Simulation summary

* AlAgSiSe4 [I-4, tetragonal]: r2SCAN+rVV10 shear modulus of elasticity 17 GPa, tensile modulus 44 GPa
* Pt3Bi2S2 [I213]: HSE06 calculated E_g 0.00 eV
* Bi3O2S3 [C2/m, monoclinic]: r2SCAN ρ 7.51 g/cm³, ΔE vs. competing phases 32 meV atom⁻¹, cohesive energy E_c 3.46 eV per atom
* Sn3GaSc2 [Amm2, orthorhombic], spin-orbit: if heavy: the Boltzmann equation for a metal (on r2SCAN's electron-phonon coupling, with PBEsol's spin-orbit correction) intrinsic (phonon-limited) resistivity ρ at 300 K 25.82 μΩ cm, phonon-limited resistivity at 300 K along the most conductive direction (r2SCAN, with any spin-orbit correction) 18.50 μΩ cm, ρ_max/ρ_min over directions (r2SCAN, SOC-corrected where applicable) 1.95, electron λ_mfp (300 K, r2SCAN, any SOC correction applied) 5.9 nm, Drude relaxation time at 300 K (r2SCAN, with any spin-orbit correction) 7.5 fs, ρ(300 K) for 8 nm × 8 nm wire (r2SCAN, SOC-corrected where applicable) 30.7 μΩ cm
* Li2PtIn [F-43m]: r2SCAN+rVV10 formation enthalpy -0.61 eV per atom
* AlNi14Si [P4/mmm, tetragonal]: r2SCAN formation enthalpy -0.18 eV per atom
* Ga3Cu2Mg [P4/mmm, tetragonal]: r2SCAN calculated E_g 0.00 eV
* ThAlSbO6 [P312, trigonal]: strained cells' levels (r2SCAN, without spin-orbit coupling) deformation potential constant E_1 for electrons 5.5 eV